According to rev-vdW-DF2, the CHCC* fragmentation step giving CH* + C2* on an IrAl(110) slab with an Al/Ir mixed termination has a r‡(C–C), breaking bond of 1.99 Å, a magnitude of the imaginary frequency at the transition state in the rigid-slab approximation of 469 cm^-1, a transition-state net Bader charge of the adsorbate of -1.55 e and a ZPE difference between transition state and initial state of -0.05 eV.